bare a-InGaZnO4, surface Ga atom (bonded to 4 O, and to N of the adsorbate; 1.7 Å below the adsorbate-free surface's top heavy atom) beside intact adsorbed ZrCp(NMe2)3, coverage 0.86 per nm² / HSE06 ΔSCF on r2SCAN+rVV10 geometries (remark: its lab check passed, but had no case like this; one small patch, and a learned potential made the glass; its calibration, in a metal, may not carry over; at best metastable, as a reacted form is lower) / E_B(Ga 2p3/2) (adsorbate-free surface E_vac = 0, calibrated to one experimental line) 1122.94 eV
gaseous isopropoxodimethylgallium (GaMe2(OiPr)), Ga atom (bonded to O and 2 C), isolated molecule / HSE06 ΔSCF on r2SCAN+rVV10 geometries (remark: its lab check passed, but lacked some of these elements; its calibration, in a metal, may not carry over) / Ga 2p3/2 photoelectron peak position on a vacuum-referenced binding-energy scale calibrated with one experimental line 1123.36 eV
SiO2(101) (α-cristobalite, single SiOH: 4.9 nm⁻²), Ga atom (in C2H8GaHfO3; bonded to 2 O and 2 C) of the adsorbed product of the step Hf-O-H* + GaMe3 → Hf-O-GaMe2* + CH4 (earlier: HfCl4 binds at O-H and loses Cl as HCl, then H2O replaces the grafted group's Cl with OH, releasing HCl (three times)), coverage 0.61 per nm² / PBEsol ΔSCF on r2SCAN+rVV10 geometries (remark: its lab check passed, but had no case like this; its calibration, in a metal, may not carry over; the product may have lower forms) / E_B(Ga 2p3/2) (adsorbate-free surface E_vac = 0, calibrated to one experimental line) 1122.73 eV
bare Ru(0001), Ga atom (bonded to 3 Cl, and to 3 Ru of the surface) of intact adsorbed GaCl3, coverage 0.99 per nm² / RPBE ΔSCF on r2SCAN+rVV10 geometries (remark: its lab check passed, but had no case like this; its calibration, in a metal, may not carry over; at best metastable, as a reacted form is lower) / gallium 2p3/2 electron binding energy below the Fermi level after calibration against a single experimental peak 1117.28 eV
GaN(0001), with H on three in four of the top Ga atoms / HSE06 ΔSCF on r2SCAN+rVV10 geometries (remark: its lab check passed, but had no case like this; the slab has an unscreened polarization field; its calibration, in a metal, may not carry over) / Ga 2p3/2 core-level binding energy of an interior atom about 4 Å below the surface (relative to vacuum, calibrated against one experimental peak) 1122.87 eV
bare (010)-oriented β-Ga2O3 surface, surface Ga atom (bonded to 3 O, and to C of the adsorbate; 0.1 Å below the adsorbate-free surface's top heavy atom) beside reacted hexafluoroacetylacetone (enol) (split into C5HF6O2 (on Ga and O) and H (on O)), coverage 0.73 per nm² / HSE06 ΔSCF on r2SCAN+rVV10 geometries (remark: its lab check passed, but had no case like this; the surface is metastable, as it has a lower form; its calibration, in a metal, may not carry over; other products may be lower) / E_B(Ga 2p3/2) (adsorbate-free surface E_vac = 0, calibrated to one experimental line) 1123.50 eV
Si(100)-p(2×2) (clean, buckled dimers), Ga atom (in C4H10Ga; bonded to 2 C, and to Si of the surface) of reacted GaEt3 (split into C4H10Ga (on Si) and C2H5 (on Si)), coverage 0.85 per nm² / PBEsol ΔSCF on r2SCAN+rVV10 geometries (remark: its lab check passed, but had no case like this; its calibration, in a metal, may not carry over; other products may be lower) / E_B(Ga 2p3/2) (adsorbate-free surface E_vac = 0, calibrated to one experimental line) 1121.70 eV
H-terminated Si0.5Ge0.5(100)-(2×1) (one H per dimer atom), Ga atom (in C2H6Ga; bonded to 2 C, and to Ge of the surface) of reacted GaMe3 (split into C2H6Ga (on Ge) and CH3 (on Si)), coverage 0.82 per nm² / HSE06 ΔSCF on r2SCAN+rVV10 geometries (remark: its lab check passed, but had no case like this; one random arrangement of the alloy; its calibration, in a metal, may not carry over; other products may be lower) / E_B(Ga 2p3/2) (adsorbate-free surface E_vac = 0, calibrated to one experimental line) 1122.03 eV